compound; symmetry; method; result
Sr2Ag6ZnGa; C2/m; r²SCAN; "average Bader volume per Sr atom 21.5 Å3; average Bader volume per Ag atom 25.5 Å3; average Bader volume per Zn atom 18.9 Å3; average Bader volume per Ga atom 21.3 Å3"
Cd2MgS3; Imm2; r²SCAN; "average Bader volume per Mg atom 6.4 Å3; average Bader volume per Cd atom 20.6 Å3; average Bader volume per S atom 33.0 Å3"
Na2Hg2OsO6; C2/m; r²SCAN; "average Bader volume per Na atom 8.0 Å3; average Bader volume per Hg atom 27.5 Å3; average Bader volume per Os atom 10.4 Å3; average Bader volume per O atom 15.5 Å3"
SnScCuSe3; P2_1/m; r²SCAN; "average Bader volume per Cu atom 13.0 Å3; average Bader volume per Sc atom 10.9 Å3; average Bader volume per Sn atom 23.0 Å3; average Bader volume per Se atom 29.8 Å3"